First-principles data

When O8P2SrTi (P-3m1) is calculated with LAK, the ΔH_f is -3.00 eV per atom.
When ordered Y2Te0.75Se0.25 (Amm2) is calculated with MACE-MPA-0 (machine-learned potential), the ΔH_f is -0.87 eV per atom.
We ran RPA@r²SCAN on AlB2N2Sb (Imm2) (remark: doubtful: it includes the strain energy of another functional's geometry) and found that its ΔH_f is -0.36 eV per atom.
We ran r2SCAN on Hf4TiW (Amm2) and found that its ΔH_f is 0.11 eV per atom.
When MnCo (R-3m) is calculated with PBEsol (remark: not the ground state; doubtful), the ΔH_f is 0.04 eV per atom.
When K3ScH2F4 (C2/m) is calculated with AM05 (remark: doubtful: it includes the strain energy of another functional's geometry), the ΔH_f is -2.25 eV per atom.
When Al5As5SeY (P1) is calculated with LDA (remark: doubtful: it includes the strain energy of another functional's geometry), the ΔH_f is -0.51 eV per atom.
When PrCoSi (P4/nmm) is calculated with PBEsol, the ΔH_f is -0.72 eV per atom.
We ran SOGGA on AlC4F2O2 (P-1) (remark: doubtful: it includes the strain energy of another functional's geometry) and found that its ΔH_f is -0.87 eV per atom.
We ran r2SCAN on FeMoV6 (Cmmm) and found that its ΔH_f is -0.05 eV per atom.
We ran r²SCAN+rVV10 on Fe3Ni7PdPt (Pmmm) and found that its ΔH_f is -0.12 eV per atom.
We ran r2SCAN on AuBi8Pt3 (R-3) and found that its ΔH_f is -0.20 eV per atom.
Experimentally, O2Zr (phase not stated) has a formation enthalpy of -1095 kJ/mol (298 K). We ran PBEsol on rutile-type O2Zr and found that its ΔH_f is -3.49 eV per atom.
We ran LDA on AlPd3 (I4/mmm) (remark: doubtful: it includes the strain energy of another functional's geometry) and found that its ΔH_f is -0.61 eV per atom.
When CeFe2Ga3 (P6/mmm) is calculated with PET-OMat-S (machine-learned potential), the ΔH_f is -0.27 eV per atom.
We ran LDA on ordered GeS0.6Te0.4 (Immm) and found that its ΔH_f is -0.17 eV per atom.
When AgBaBi (P6_3/mmc) is calculated with PBEsol+D3 (remark: doubtful: it includes the strain energy of another functional's geometry), the ΔH_f is -0.67 eV per atom.
We ran r2SCAN on AuNi2Sc4Zn (R-3m) and found that its ΔH_f is -0.54 eV per atom.
We ran BEEF-vdW on AlAs3Ga5N3 (P3m1) and found that its ΔH_f is -0.12 eV per atom.
We ran r2SCAN on Ba2MgN6Si6O6 (R-3) and found that its ΔH_f is -2.02 eV per atom.
When Sn5Te6 (R-3m) is calculated with SCAN (remark: doubtful: it includes the strain energy of another functional's geometry), the ΔH_f is -0.20 eV per atom.
We ran PBEsol on GeZr (P6_3/mmc) (wurtzite input cell) and found that its ΔH_f is -0.36 eV per atom.
When PSb2Sc4Se (P4/mmm) is calculated with mBEEF, the ΔH_f is -1.28 eV per atom.
When ordered Sr0.25Ca0.75Ni (P3m1) is calculated with PBEsol, the ΔH_f is -0.11 eV per atom.